Compound; Space group; Case; Method; Remark; E_f [eV]
Pd12In3Sb; #123; neutral Sb-on-In antisite defect (site 1 of 2), 32-site supercell, all Δμ = 0 relative to the elemental phases; HSE06; doubtful: it includes the strain energy of another functional's geometry; -0.20
Nb2Cr3Si; #166; neutral Cr-on-Si antisite defect, 24-site supercell, all Δμ = 0 relative to the elemental phases; r2SCAN-L; -; 1.84
β-silver tetraiodomercurate(II); -; neutral Ag-site vacancy (site 2 of 2), 35-site supercell, all Δμ = 0 relative to the elemental phases; r²SCAN; -; 1.05
L13 Pt3Cu; -; neutral Cu-site vacancy, in the platinum-rich limit, using a cell of 32 atoms; r²SCAN; -; 0.51
La2PTe; #160; neutral Te-on-P antisite defect, 28-site supercell, all Δμ = 0 relative to the elemental phases; r²SCAN; -; 0.30
GeNb2SiSb2; #115; neutral Ge self-interstitial, 24-site supercell, all Δμ = 0 relative to the elemental phases; r²SCAN; -; 5.30
In3Ga3Al2N8; Pm; neutral N vacancy (site 8 of 8), 32-atom cell, from the pure elements; HSE06; doubtful: it includes the strain energy of another functional's geometry; 3.28
HfTi2GeO8; #6; neutral interstitial H atom, 24-site supercell, all Δμ = 0 relative to the elemental phases; r²SCAN; doubtful; 1.02
ScRhZn4; #216; neutral interstitial B atom, 24-site supercell, all Δμ = 0 relative to the elemental phases; HSE06; doubtful: it includes the strain energy of another functional's geometry; 3.09
Mg3Cd2ZnTe6; #115; neutral Cd-site vacancy, 48-site supercell, all Δμ = 0 relative to the elemental phases; r²SCAN; doubtful; 3.17
Y5Ir2Pb; Fmmm; neutral Ir vacancy (site 2 of 2), 32-atom cell, from the pure elements; OFR2; doubtful: it includes the strain energy of another functional's geometry; 2.43
SrZn2F6; #12; neutral Zn-site vacancy, 36-site supercell, all Δμ = 0 relative to the elemental phases; r2SCAN+D3(BJ)-ATM; -; 8.22
FeGaAl; I4mm; neutral Al-on-Fe antisite, 27-atom cell, from the pure elements; GGA-PBEsol; doubtful; 1.71
CaAl3Ge; #1; neutral Al-site vacancy (site 1 of 3), 25-site supercell, all Δμ = 0 relative to the elemental phases; MACE-MPA-0 (machine-learned potential); doubtful; 0.23
Zr4FeCo; #97; neutral Zr-site vacancy, 24-site supercell, all Δμ = 0 relative to the elemental phases; r2SCAN+rVV10; -; 3.09
Cs2Li3GaO4; Ibam; neutral Ga-on-Li antisite (site 1 of 2), 40-atom cell, from the pure elements; HSE06; doubtful: it includes the strain energy of another functional's geometry; 3.99